An H atom (neighbours Zn at 1.75 Å (which has 2 O), Zn at 1.77 Å (3 O); nearest O at 2.61 and 2.91 Å) at an O vacancy holding two H (charge +1; as two H on metals; the missing O was bonded to 1 Ga and 2 Zn; nearest metals Zn at 1.8 Å, Ga at 2.2 Å, Zn at 2.5 Å, Zn at 3.3 Å and Ga at 3.7 Å) in low-density a-InGaZnO4 model with ρ = 5.53 g·cm⁻³ was studied in HSE06 on r2SCAN geometries (remark: a learned potential made the glass; the structure isn't a minimum in HSE06; this form is never the stable one in HSE06), where its isotropic part of the ¹H hyperfine tensor equals 580 MHz, its smallest-magnitude eigenvalue of the ¹H hyperfine matrix equals 579 MHz, its intermediate-magnitude principal value of the ¹H hyperfine tensor equals 580 MHz and its ¹H hyperfine coupling tensor principal component (largest in magnitude) equals 582 MHz.